DFT results

Compound & Space group & Functional & Result & measured \\
\hline
Ca4LaSb4 & P6_322, No. 182 & r²SCAN+rVV10 & density 4.72 g cm⁻³; signed distance to the hull of all other phases (positive above) 163 meV per atom; crystal binding energy relative to isolated atoms 3.81 eV/atom; density of states at the Fermi energy 0.45 per eV per atom & - \\
LaNiO3 & Pnma, No. 62 & r²SCAN+U & density 7.16 g cm⁻³; signed distance to the hull of all other phases (positive above) -41 meV per atom; density of states at the Fermi energy 0.13 per eV per atom & LaNiO3 (rhombohedral, R-3c): density = 7.219 g/cm³ \\
GdLuO3 & Pnma, No. 62 & r²SCAN & density 9.19 g cm⁻³; signed distance to the hull of all other phases (positive above) 46 meV per atom; crystal binding energy relative to isolated atoms 7.12 eV/atom & - \\
CeNbO4 & I4_1/a, No. 88 & GGA-PBE & density 5.85 g cm⁻³; signed distance to the hull of all other phases (positive above) -63 meV per atom; crystal binding energy relative to isolated atoms 7.04 eV/atom & - \\
Ag2MnCl4 & Fd-3m, No. 227 & r²SCAN+U+rVV10 & density 4.17 g cm⁻³ & - \\
Sr2CoSbO6 & C2/m, No. 12 & r²SCAN+U & density 6.06 g cm⁻³ & - \\
RbFeF3 & P4/mmm, No. 123 & r²SCAN+U & density 4.51 g cm⁻³; signed distance to the hull of all other phases (positive above) 6 meV per atom & - \\
MgAl2GeO6 & R3 & r²SCAN & density 4.55 g cm⁻³; signed distance to the hull of all other phases (positive above) 33 meV per atom; crystal binding energy relative to isolated atoms 5.78 eV/atom & - \\